Simulation summary

Within DFT-HSE06, a single F-for-O substitution in amorphous-phase InGaZnO4 (O site originally coordinated by Ga (1.89 Å), two Zn (2.07 and 2.15 Å) and In (2.13 Å)) (remark: a learned potential made the glass; not checked against measurements; one site in one model) is found to have a Fermi level, counted upwards from the conduction band minimum, at which the ion takes two electrons and parts into a neutral O vacancy and a distant ion (charge +1) of 0.68 eV.